Computed values

| crystal | symmetry | case | functional | remark | formation energy [eV per atom] |
|---|---|---|---|---|---|
| PbSiC2 | R3m | - | DFT-PBEsol | - | 0.83 |
| ZnMn3F8 | P2/m, no. 10 | - | DFT (LDA) | - | -2.47 |
| RuWO4 | Cmmm, no. 65 | - | DFT-PBEsol | - | -1.60 |
| SnCSi4 | P2/c, no. 13 | - | DFT (LDA) | doubtful: it includes the strain energy of another functional's geometry | 0.26 |
| L12 ZnPt3 | Pm-3m, no. 221 | - | DFT-PBEsol | - | -0.32 |
| Ti2CaSrO6 | I-42m, no. 121 | - | MACE-MPA-0 (machine-learned potential) | - | -3.28 |
| AlGaNAs | P3m1, no. 156 | - | DFT (LDA) | doubtful: it includes the strain energy of another functional's geometry | -0.34 |
| BaCsI3 | Pnma, no. 62 | - | DFT-PBEsol | - | -1.91 |
| Na2TaNbO6 | R3 | - | DFT-PBE | - | -2.60 |
| W2ScCsO8 | P-3m1, no. 164 | - | DFT-r2SCAN | - | -2.71 |
| ScGaO3 | Cm | - | RPBE | doubtful: it includes the strain energy of another functional's geometry | -2.39 |
| In4Cu2Ag2Pd3Ni5 | Cm, no. 8 | - | DFT-r2SCAN | - | -0.12 |
| Ga3InAsPSb2 | Cm, no. 8 | - | DFT-PBE | doubtful: it includes the strain energy of another functional's geometry | -0.19 |
| Al2GaN3 | Cmc2_1, no. 36 | - | revPBE+D3(BJ) | doubtful: it includes the strain energy of another functional's geometry | -1.06 |
| AlIn4P4As | R3m, no. 160 | - | PET-OMAD-S (machine-learned potential) | - | -0.25 |
| SnGe | R-3m | - | PET-OMat-S (machine-learned potential) | - | 0.03 |
| SnMg3 | P6_3/mmc, no. 194 | - | DFT (LDA) | - | -0.15 |
| Ga2CrNb5 | P-4m2, no. 115 | - | vdW-DF | doubtful: it includes the strain energy of another functional's geometry | -0.01 |
| Mo5CrSi2 | P-4m2, no. 115 | - | DFT-PBE | - | -0.29 |
| Sn5S7Se3 | Cm, no. 8 | - | optB88-vdW | doubtful: it includes the strain energy of another functional's geometry | -0.40 |
| Mo4Se5S3 | - | freestanding sheet | DFT-PBEsol | - | -0.81 |
| NaK5Sb2 | P3m1, no. 156 | - | DFT-PBEsol | - | -0.39 |
| ThSe3 | P2_1/m, no. 11 | - | MACE-MPA-0+D3(BJ) (machine-learned potential) | doubtful | -1.39 |
| Ge2Sc2Se5 | P-3m1 | sheet, 1 layer | PET-OMat-S (machine-learned potential) | doubtful: it includes the strain energy of another functional's geometry | -0.98 |